Task: estimate the DFT (PBE) result for SnSi3CGe3 (space group Cm, No. 8).
Answer: shortest distance between two atoms 1.919 Å

Q: What does DFT (PBEsol) give for Fe2InSb (space group P21, No. 4)?
A: The shortest distance between two atoms is 2.519 Å.

Q: What does DFT (r2SCAN) give for Pb7S6Se (space group C2/m, No. 12)?
A: The shortest distance between two atoms is 2.979 Å.

Task: estimate the DFT (PBEsol) result for InGa4PSb4 (space group Cm).
Answer: shortest distance between two atoms 2.367 Å